Computed values

Q: What does r2SCAN give for the point defect As_Au in Ti-Au compound TiAu₄ [C2/m, #12] (site fraction 1/24)?
A: The density of states within about 0.4 eV of the Fermi level is 0.547 states/eV per atom.

Task: estimate the PBEsol result for Ba₂InGaO₅ (barium indium gallium oxide) [Ima2, #46].
Answer: energy of formation -2.3 eV per atom

Task: estimate the vdW-DF-C09 result for a neutral Ta vacancy in SrTa3O6 [R3m] (50-atom cell).
Answer: density of states within about 0.4 eV of the Fermi level 0.364 states/eV per atom

Task: estimate the AM05 result for the point defect V_La× (site 2 of 2) in La₃ScO₆ (lanthanum scandium oxide) [Amm2, #38] (30-atom host supercell) (remark: doubtful).
Answer: net spin moment of the cell 3 μB

Q: What does r2SCAN give for the point defect Bi_Mn in tau-manganese aluminum [P4/mmm, #123] (site fraction 1/16)?
A: The substitution energy is 3.5 eV.

Task: estimate the HSE06 result for Cd substituting for Cu in Pt2CuS4 [P2/m] (1 in 4).
Answer: computed widest gap near the Fermi level 0.883 eV and computed gap between filled and empty levels 0.000 eV

Q: What does r2SCAN+SOC give for a (010) slab of LaRuSi₂ (lanthanum ruthenium silicide) [P2₁/m, #11] (film thickness 8.2 Å) (remark: doubtful: it includes the strain energy of another functional's geometry)?
A: The surface energy is 1.5 J/m².

Task: estimate the r2SCAN result for the point defect V_Tc× in CsTcCl₆ (cesium technetium chloride) [R3̄m, #166] (32-atom host supercell).
Answer: density of states within about 0.4 eV of the Fermi level 1.179 states/eV per atom

Task: estimate the r2SCAN+D4 result for the Ag1 Ba2 O6 Sb1 (100) surface [I4/m, #87] (film thickness 8.4 Å).
Answer: surface energy 1.2 J/m²

Task: estimate the HSE06 result for GeHfO3 [R3m].
Answer: mean electron mass 0.62 electron masses

Q: What does r2SCAN give for ordered Sn₀.₄₃₇₅Ge₀.₄₃₇₅Si₀.₁₂₅ [P3m1, #156]?
A: The lattice constant a is 4.265 Å and the lattice constant c is 28.03 Å.

Task: estimate the LDA result for a (100) slab of Fe-Pd-Ni compound FePdNi [I4mm, #107] (film thickness 6.5 Å).
Answer: computed band gap 0.0 eV

Task: estimate the r2SCAN result for a (010) slab of Tl₂Cu₂HfS₄ (thallium copper hafnium sulfide) [C2/m, #12] (film thickness 3.7 Å).
Answer: computed band gap 1.0 eV

Q: What does HSE06 give for CsAlSe₂ (cesium aluminum selenide) [C2/c, #15]?
A: The lattice constant a is 7.924 Å, the lattice constant b is 12.82 Å, the lattice constant c is 6.061 Å, the density is 3.708 g/cm³, the mean distance to the nearest neighbour is 2.753 Å and the β of the conventional cell is 112.4 °.

Task: estimate the HSEsol result for the ordered MgSe₀.₂₅Te₀.₇₅ (112̄0) surface [R3m, #160] (film thickness 11.2 Å).
Answer: computed smallest direct gap 3.151 eV

Q: What does HSE06+D3(BJ) give for ordered InGaTe₂.₅S₀.₅ [Cm, #8]?
A: The computed band gap is 0.9 eV.